Task: estimate the r2SCAN meta-GGA result for the Σ5 (310)[001] symmetric tilt CSL boundary in L1₂ Al3Sc with Al substituted by W (on an Al site at a distance of 2.5 Å from the grain boundary plane, 1 solute atom per 1.06 nm² of boundary) (remark: not checked against measurements).
Answer: segregation energy from a substitutional site in bulk Al3Sc (negative if bound) -1.03 eV